First-principles data

With GGA-PBEsol, we obtain for the (110) ordered Ba$_{0.5}$Sr$_{0.5}$Te surface [P4/mmm, no. 123] (6.8 Å thin film) an ionization potential (IP) of 4.39 eV. Calculations on the (0001) TaZn$_{3}$ surface [P6$_{3}$/mmc, no. 194] (20.0 Å thin film) with r²SCAN (remark: doubtful) yield a D(E) averaged from about 0.2 eV below to about 0.2 eV above E$_{F}$ of 0.459 states/eV per atom. Calculations on La substituting for Th in Mg2Th [Fd-3m] (1 in 8) with GGA-PBEsol yield an energy of substitution of -0.36 eV. Calculations on a substitutional Cu impurity at the Ge site (CuGe) in MnGaGe [P4/nmm, no. 129] (1 of 8 replaced) with r²SCAN (remark: doubtful) yield a total spin magnetic moment of the cell of 26.18 μB.